Simulation summary

crystal	space group	functional	result
Rb2AgRhI6	P-3m1	r2SCAN+rVV10	lowest optical phonon frequency -1 cm⁻¹; maximum phonon frequency ω_max at Γ (with NAC) 198 cm⁻¹
PdTiS2	P3m1	r2SCAN+rVV10	lowest optical phonon frequency 67 cm⁻¹; maximum phonon frequency ω_max at Γ (with NAC) 375 cm⁻¹
tetragonal KNa2AgBr4	I-4m2	r2SCAN+rVV10	lowest optical phonon frequency 26 cm⁻¹; maximum phonon frequency ω_max at Γ (with NAC) 225 cm⁻¹; frequency ω for in-phase motion of silver and its periodic copies 50 cm⁻¹
rhombohedral Cs2LiTlF6	R-3m	DFT-r2SCAN	lowest optical phonon frequency -51 cm⁻¹